DFT results

crystal, theory, conduction band offset of Zn0.6875Cd0.3125S0.375Se0.25Te0.375 with respect to Zn0.375Cd0.625Se [eV], valence band offset of Zn0.375Cd0.625Se with respect to Zn0.6875Cd0.3125S0.375Se0.25Te0.375 [eV], calculated band gap E_g of Zn0.375Cd0.625Se [eV], calculated band gap E_g of Zn0.6875Cd0.3125S0.375Se0.25Te0.375 [eV]
"ZnCdSe (Zn content 37.5%)/Zn0.6875Cd0.3125S0.375Se0.25Te0.375 heterojunction, pseudomorphic on InP(001)", HSE06+SOC, 0.437, -0.337, 1.62, 1.72